First-principles data

| formula | space group | theory | worst-axis ρ_0λ [×10⁻¹⁶ Ω m²] |
|---|---|---|---|
| MgNiIn | Pnma, orthorhombic | r²SCAN | 23.1 |
| Sc₂PdO | C2/m, monoclinic | r²SCAN | 34.0 |
| Sc4GeAs2Se | P2/m | r²SCAN | 62.8 |
| Y₄PdCu₃ | Pmm2, orthorhombic | r²SCAN | 27.5 |